* CaMn2Sb2 (space group P-3m1), bismuth-for-antimony substitution, on 1 of 12 sublattice sites: DFT (PBE) calculated highest occupied to lowest unoccupied eigenvalue gap 0.000 eV
* hcp Fe (0001) surface, 3.8 Å slab: DFT (PBEsol) (remark: doubtful) surface energy γ 3.16 J/m^2; vs lab value: Fe (bcc, Im-3m): mean surface energy = 2.1 J/m²
* AlAs5Ga4 (space group R3m), neutral arsenic vacancy (site 4 of 5), 40-atom host supercell: r2SCAN+D3(BJ) calculated highest occupied to lowest unoccupied eigenvalue gap 0.000 eV
* Ti4N4SO (space group Cm): MACE-MPA-0+D3(BJ) (machine-learned potential) VRH shear modulus G 16.94 GPa, Hill-averaged Young's modulus 41.89 GPa, maximum zone-centre vibrational frequency of the computational cell 751.2 cm⁻¹
* TaW2 (100) surface (space group Fmmm), 6.4 Å slab: EAM (force field) surface energy γ 2.75 J/m^2
* NbO8TaVW (space group Pm): DFT (PBEsol) (remark: doubtful: it includes the strain energy of another functional's geometry) ΔEf -2.38 eV atom⁻¹
* InAl2P2As (space group P3m1), Se substituting for P (next to 3 Al and 1 In), 12.5% Se: DFT (LDA) (remark: doubtful) total spin moment ms of the cell 0.001 Bohr magnetons, maximum local spin moment 0.000 Bohr magnetons
* Ag3CdSnZn3 (space group Pmm2), antimony-for-tin substitution, on 1 of 4 sublattice sites: DFT (PBEsol) DOS near EF (about ±0.4 eV) 0.306 states/eV per atom
* Ge4MoW (110) surface (space group Cmme), 6.1 Å slab: DFT (PBE) DOS near EF (about ±0.2 eV) 0.405 states/eV per atom
* AsGa3InPSb2 (space group Cm): DFT (r2SCAN) calculated band-gap energy 0.24 eV
* Zr4PtZn (space group C2/m), (100) surface, 16.1 Å film: DFT (LDA) (remark: doubtful: the cell's symmetry or starting geometry may have kept it from a lower structure) work function Φ 4.28 eV
* Al2AsP (space group P-4m2): DFT (PBE) a-axis lattice constant 3.978 Å, c-axis length 11.23 Å
* AlAs2B (space group R3m), carbon-for-arsenic substitution (next to 1 B), on 1 of 14 sublattice sites: DFT (PBE) calculated widest DOS gap near the Fermi level EF 0.521 eV, calculated highest occupied to lowest unoccupied eigenvalue gap 0.000 eV
* Ge2Pd2Sr (100) surface (space group I4/mmm), 6.5 Å slab: DFT (PBEsol) work function Φ 3.70 eV
* Nb2Mo2SeS5 (space group Pm): DFT (r2SCAN) average distance from Se to its 3 nearest neighbors 2.471 Å, average distance from S to its 3 nearest neighbors 2.486 Å
* C5NbTa4 (space group C2/m), titanium-for-tantalum substitution (site 2 of 2), on 1 of 12 sublattice sites: WC (remark: doubtful: it includes the strain energy of another functional's geometry) substitutional energy -0.87 eV
* AgS3Ta (110) surface (space group Cmcm), 9.7 Å slab: PET-OMAD-S (machine-learned potential) surface energy γ 0.95 J/m^2
* Zr3Ag3Sn2 (space group P4mm), Al substituting for Sn (next to 8 Ag and 4 Zr), 25% Al: DFT (PBE) DOS near EF (about ±0.4 eV) 0.482 states/eV per atom
* N5NbZr4 (space group C2/m): LAK (remark: doubtful: it includes the strain energy of another functional's geometry) ΔEf -1.68 eV atom⁻¹
* Fe2Ni3 (001) surface (space group Immm), 12.6 Å slab: DFT (LDA) net magnetic moment μ 1.47 μB per atom
* alpha-ZrSi (space group Pnma), (010) surface, 7.5 Å film: DFT (LDA) calculated band-gap energy 0.00 eV; vs lab value: bulk ZrSi (B27, Pnma): band gap = 0 eV (metallic, no gap)
* Sn2SSe (space group R-3m), Sb substituting for Se, 1 in 7: DFT (PBE) a-axis lattice constant 4.232 Å, c-axis length 20.73 Å, average bond length at the dopant site (6 nearest neighbors) 3.036 Å, relative change in volume per atom 2.062 %
* PbSiGe2 (space group R3m): DFT (LDA) DOS near EF (about ±0.2 eV) 0.123 states/eV per atom
* Ba2Si (space group Fm-3m), (111) surface, 13.9 Å film: DFT (PBEsol) (remark: doubtful: it includes the strain energy of another functional's geometry) surface energy γ 0.38 J/m^2